Q: What does r²SCAN+rVV10 give for ZrSnO4 [C2/c]?
A: The formation enthalpy is -2.8 eV per atom.

Task: estimate the r²SCAN result for tetragonal C1 Cr2 Ge2 Ho1 [P4/mmm].
Answer: formation enthalpy -0.4 eV per atom

Q: What does r²SCAN+rVV10 give for m-lithium zirconium oxide?
A: The formation enthalpy is -3.0 eV per atom.
When it is measured, the formation enthalpy is -1757.3 kJ/mol (298 K).

Q: What does GGA-PBEsol give for triclinic Ca1 Nb4 O32 P8 Rb3 [P1]?
A: The formation enthalpy is -2.5 eV per atom.

Task: estimate the r²SCAN result for zeta-Cu10Sb3.
Answer: formation enthalpy 0.1 eV per atom

Q: What does r²SCAN give for trigonal Ba3 Fe1 Nb2 O9 [P-3m1]?
A: The formation enthalpy is -3.0 eV per atom.

Q: What does optB86b-vdW give for rhombohedral As1 In1 Te3 [R3m]?
A: The formation enthalpy is -0.1 eV per atom.

Q: What does r²SCAN+rVV10 give for tetragonal In1 Pb4 Te5 [I4/mmm]?
A: The formation enthalpy is -0.5 eV per atom.